crystal, system, theory, remark, energy separation EC − ET for the +2/0 transition between the lowest-energy sites of the two charge states [eV]
oxygen vacancy (V_O) in amorphous InGaZnO4 quenched at 3 K/ps, mean of the samples, HISS, "a learned potential made the glass; not checked against measurements; some of its traps are shallow in r2SCAN, and may ionise in a larger cell", 0.06